compound & case & theory & remark & (+1/−1) charge transition level above the VBM [eV] \\
\hline
amorphous Si$_{2}$N$_{2}$O with one added Cu atom & most stable site in each amorphous cell, cell-averaged & PBEsol on r2SCAN geometries & not checked against measurements; a learned potential made the glass; the guest binds to a flaw of the glass in some cells & 1.76 \\